DFT results

Compound & Case & Method & Force on the MoF group directed back towards the surface at 174.03 fs [eV/Å] & Force on the MoF group directed back towards the surface at 219.8 fs [eV/Å] \\
\hline
initially clean Mo(100) surface with F at a coverage of 7.6 × 10¹⁴ cm⁻² & recoil ejection of MoF from the surface, MoF incl. shared ligands, outward surface-normal recoil of 7.767 eV (one trajectory), 8 Mo-Mo and 1 F-Mo surface bonds, Mo 1.60 Å below the top atom, 0.79 nm² cell, 0 K & r2SCAN molecular dynamics & 0.51 & 0.20 \\